Simulation summary

Calculations on the P vacancy-F complex in the near-interface region of Al2O3 on In-terminated (001) InP (d = 2.0 Å into InP, measured from interface 1 (Al2O3 on the upper, cation-terminated (001) face of InP)) with HSE06 (remark: one site in one model; includes a wider rearrangement of the stack; its depth differs with its charge; this method missed its lab check) yield a thermodynamic charge-state transition energy (+2/0) from the valence band top of InP of 0.42 eV. Calculations on interstitial H near the HfO2/In-terminated InP(001) interface (0.5 Å into the amorphous HfO2 from interface 2, the lower cation-terminated (001) face of InP against HfO2, bonded to 1 H at charge +1, bonded to 1 Hf + 1 In at charge -1) with HSE06 (remark: one site in one model; one charge is only metastable; the defect moves or rebonds away from this site; this method missed its lab check) yield a thermodynamic charge-state transition energy (+1/-1) from the valence band top of InP of 1.77 eV, a depth of the (+1/-1) level below the InP conduction band minimum of -0.45 eV, a (+1/-1) charge transition level above the a-HfO2 VBM of 3.32 eV and a separation between the amorphous HfO2 conduction-band edge and the +1/-1 trap level, EC − Et of 2.23 eV.